First-principles data

[WC] ordered W0.5Mo1.5N (Imm2, #44), +3% biaxial strain parallel to (001): density of states within about 0.2 eV of the Fermi energy = 0.642 states/eV per atom
[PBE] Y2Mn2N3Cl3 (P-6m2, #187): average volume per atom = 18.1 Å^3/atom
[PBE] ordered Cd0.5Zn0.5O (R3m, #160): arithmetic mean of the Voigt and Reuss shear moduli = 26.42 GPa, aggregate Young's modulus Y (VRH) = 74.09 GPa, elastic stiffness constant C11 = 158.6 GPa, elastic stiffness constant C12 = 97.77 GPa, elastic stiffness constant C13 = 102.4 GPa, elastic stiffness constant C33 = 229.9 GPa
[PBEsol] Ti2NbCo8Cu (Pmm2, #25): average volume per atom = 11.6 Å^3/atom
[PBEsol] FePtCo6 (P4/mmm, #123), shear strain of +5.4% between the [001] and [100] directions: calculated band gap Eg = 0.00 eV
[PBE] ordered YScAl0.5In1.5N4 (P2, #3), uniaxially strained by +1.5% along [001]: a = 5.673 Å, unit cell dimension b = 6.607 Å, unit-cell parameter c = 5.767 Å, density = 6.115 g/cm³, mean NN distance = 2.231 Å, shortest Sc nearest-neighbour distance = 2.201 Å
[WC] PbSrCrBiSe6 (F-43m), on the lattice of BaSrCrBiSe6: density of states within about 0.2 eV of the Fermi energy = 0.774 states/eV per atom, spin polarization P close to the Fermi level = 36.67 %, maximum site-projected spin moment = 2.652 μB
[PBE] Zr2CN (Pmmm, #47): density = 6.857 g/cm³, mean NN distance = 2.296 Å, a = 3.292 Å, unit cell dimension b = 6.591 Å, unit-cell parameter c = 9.306 Å, average Zr-site bond length (6 nearest neighbors) = 2.329 Å
[Stillinger-Weber (force field)] ordered Cd0.25Hg0.25Zn0.5S (P3m1, #156), -1% biaxial strain parallel to (10-10) (remark: without LO-TO splitting): highest phonon wavenumber at q = 0 (without LO–TO splitting) = 458 1/cm
[SevenNet-0 (machine-learned potential)] ErHgSn (F-43m, #216): aggregate compressional wave velocity VP = 2.618 km s⁻¹, aggregate shear-wave velocity VS = 0.688 km s⁻¹, ΘD (elastic) = 77.77 K
[PET-OMAD-S (machine-learned potential)] HfTa2Nb2C5 (Cm, #8), -0.8% biaxial strain parallel to (001): average volume per atom = 11.1 Å^3/atom
[mBJ] PbFe2SnO6 (R3): net magnetization = 0.00 Bohr magnetons per atom